Calculated properties

Formula & Space group & Case & Method & Remark & Result \\
\hline
MgMn$_2$Rh$_3$ & P4/mmm, No. 123 & point defect V$_{Rh}^{0}$ (14-fold site), supercell size: 24 atoms, reference: pure elements & SOGGA & doubtful: it includes the strain energy of another functional's geometry & energy of formation 2.7 eV \\
ordered Cd$_{0.5}$Mg$_{0.125}$Zn$_{0.375}$O & P1, No. 1 & - & PBEsol & - & mean atomic volume 14 Å3/atom \\
LiCN$_4$H$_2$O & P$\bar{1}$, No. 2 & free-standing 2D crystal, 1 ML & r²SCAN+D4 & - & formation energy per atom -0.4 eV atom⁻¹ \\
Li$_3$AlGa$_2$O$_6$ & C2/m, No. 12 & - & PBEsol & - & average electron effective mass 0.45 m_0 \\
BaSrRhO3 & C2/m & (100) surface, 13.0 Å film & HSE06 & doubtful: it includes the strain energy of another functional's geometry & specific surface energy 0.5 J/m² \\
YAgZrS$_4$ & Imma, No. 74 & point defect Se$_{S}$ (next to 1 Ag, 2 Y and 1 Zr), 1/16 substitution & r²SCAN+D3(BJ)-ATM & - & substitutional energy 0.5 eV \\
Hf$_3$TaMn$_2$Au$_{18}$ & I4mm, No. 107 & - & N12 & doubtful: it includes the strain energy of another functional's geometry & formation energy per atom 0.0 eV atom⁻¹ \\
ordered Ga$_{0.375}$Al$_{0.625}$As$_{0.75}$Sb$_{0.25}$ & R3m, No. 160 & point defect Ge$_{As}$ (site 4 of 6), Ge doping level: 16.7% & r2SCAN & - & lattice parameter a 4.091 Å; c-axis lattice parameter 81.47 Å; average distance from the impurity site to the 4 nearest atoms 2.532 Å; change in cell volume per atom 0.691 % \\
Y$_4$Ge$_2$N & I4/mmm, No. 139 & - & r²SCAN+SOC & - & density of states within about 0.4 eV of the Fermi energy 0.598 states/eV per atom \\
Ru$_5$Ir$_2$Ni$_3$ & P3m1, No. 156 & - & vdW-DF2 & - & density of states within about 0.4 eV of the Fermi energy 1.171 states/eV per atom; spin polarization around the Fermi energy -17.47 %; max. atomic spin moment m$_s$ 0.546 μB \\
HfZr$_2$Rh$_2$NiAl$_3$ & Cm, No. 8 & point defect V$_{Al}^{0}$ (site 1 of 2), 27 atoms per supercell & r²SCAN+SOC & - & density of states within about 0.4 eV of the Fermi energy 0.537 states/eV per atom \\
Sr$_3$PbGe$_2$Se$_8$ & C2, No. 5 & - & PBEsol & - & formation energy per atom -1.1 eV atom⁻¹ \\
NbPt$_2$ & Immm, No. 71 & point defect Sb$_{Nb}$, 1/9 substitution & BEEF-vdW & - & density of states within about 0.4 eV of the Fermi energy 0.601 states/eV per atom \\
TaWS$_2$Se$_2$ & - & point defect As$_{Se}$ (next to 1 Ta and 2 W) in a sheet, 1/12 substitution & rMS-RPBEl & doubtful & work function φ 5.6 eV \\
ScIn2Te4 & Imma & - & BLYP & - & density of states within about 0.4 eV of the Fermi energy 0.420 states/eV per atom \\
V3Se4 & P63/m & (0001) surface, 6.6 Å film & PBEsol & - & specific surface energy 1.0 J/m² \\
HfTa$_2$Sn & P2$_1$/m, No. 11 & - & PET-OMat-S (machine-learned potential) & - & mean atomic volume 20 Å3/atom \\
CdZn2SSe2 & I-4m2 & (100) surface, 6.0 Å film & r²SCAN+D4 & - & E$_{vac}$ − E$_{VBM}$ 5.8 eV \\
Zr$_3$Nb$_5$C$_4$N$_4$ & P1, No. 1 & point defect V$_{N}^{0}$ (site 1 of 4), supercell size: 32 atoms, reference: pure elements & r2SCAN & - & energy of formation 2.7 eV \\
ordered Mg$_{0.5}$Hg$_{0.25}$Zn$_{0.25}$S & I$\bar{4}$2m, No. 121 & - & PBEsol & - & bulk elastic modulus 63 GPa \\
ScFe8Al3 & P3m1 & neutral Sc-on-Al antisite (next to 3 Al, 12 Fe and 1 Sc), 36-atom cell & r2SCAN & - & average outward relaxation of the first-neighbor shell around the defect 0.029 Å; largest host-atom relaxation distance 0.037 Å \\
Ag$_3$Al$_5$ & P4mm, No. 99 & point defect Pb$_{Al}$ (site 5 of 5), 1/20 substitution & PBEsol & - & substitutional energy 1.3 eV \\
Cd$_3$Se$_2$Te & P31m, No. 157 & point defect Al$_{Cd}$ (next to 4 Se), 1/18 substitution & r2SCAN & - & lattice parameter a 7.693 Å; c-axis lattice parameter 7.223 Å; average distance from the impurity site to the 4 nearest atoms 2.456 Å; change in cell volume per atom -0.315 % \\
NbMoRuC & P$\bar{6}$m2, No. 187 & vanadium-for-niobium substitution, 1/8 substitution & HSE06 & - & substitutional energy -0.2 eV \\
Nb2O3 & R-3 & - & SevenNet-l3i5+D3(BJ) (machine-learned potential) & - & formation energy per atom -2.2 eV atom⁻¹ \\
AuCu$_7$ & Fm$\bar{3}$m, No. 225 & point defect Cu$_{Au}^{0}$, copper-rich, 32 atoms/cell & PET-MAD-S 1.6 (machine-learned potential) & - & energy of formation 0.1 eV \\
Ag2Cu7 & I4/mmm & (110) surface, 7.7 Å film & HSE06 & - & density of states within about 0.2 eV of the Fermi energy 0.221 states/eV per atom \\
CuTa2O6 & Imm2 & (100) surface, 5.7 Å film & HSEsol & - & max. atomic spin moment m$_s$ 0.724 μB \\
BaCa$_2$P$_2$(10$\bar{1}$1) slab & P$\bar{3}$m1, No. 164 & 10.8 Å thick film & HSE06 & - & conduction band minimum below the vacuum level 1.4 eV \\
NiAuAgIn$_2$ & P3m1, No. 156 & - & r²SCAN+SOC & - & density of states within about 0.4 eV of the Fermi energy 0.484 states/eV per atom \\
HfPd$_3$ & Pm$\bar{3}$m, No. 221 & point defect Zr$_{Hf}$, 1/8 substitution & vdW-DF2 & doubtful: it includes the strain energy of another functional's geometry & substitutional energy 0.1 eV \\
TlCdSb & Pnma & - & vdW-DF-C09 & - & density of states within about 0.4 eV of the Fermi energy 0.161 states/eV per atom \\